HSE06 (partly with r²SCAN force constants) + T-matrix and Boltzmann transport run on 4H-silicon carbide, Na incorporated on the Si sublattice, 4H, Si(k) site, q = -3, free-carrier scattering neglected, directionally averaged (remark: the same calculation in r2SCAN missed its lab check on dopants that give free carriers; the defect's scattering is probably a little low; from a small supercell, whose images affect the defect strongly) finished: defect concentration for a 10% reduction in lattice thermal conductivity at 300 K = 5.2e+18 per cm³, defect concentration for a 50% reduction in lattice thermal conductivity at 300 K = 9.9e+19 per cm³